CaC2-type GdC2, (110) face, 13.0 Å film by GGA-PBEsol (remark: not the ground state) -> net magnetic moment μ 2.30 μ_B/atom
NiFeB2, (010)-oriented film, about 7 Å thick (on the ordered crystal's own axes), with Pd for the outermost Fe by GGA-PBE -> net magnetic moment μ 0.11 μ_B/atom